Calculated properties

Calculations on the (101) surface plane of tetragonal Ag₅(PO₄)Se in P4/nmm (outermost layer 2 O, subsurface O) with DFT (r2SCAN) yield a computed gap at face of 0.62 eV.
Calculations on monoclinic SnMoO₂ in C2/m with r2SCAN+rVV10 yield a sizes of spin moments (with spin-orbit coupling, Mo) of 1.50 μB.
Calculations on the (111) surface plane of monoclinic BiInO₃ in C2/c (outermost layer half a plane of O, subsurface Bi, from the bulk band edges) with DFT (r2SCAN) yield an ionization energy of 5.98 eV.
Calculations on the (110) surface plane of cubic SrZrO₃ (outermost layer half a plane of O, subsurface SrZrO, from the bulk band edges) with DFT (r2SCAN) yield an electron affinity of 2.27 eV.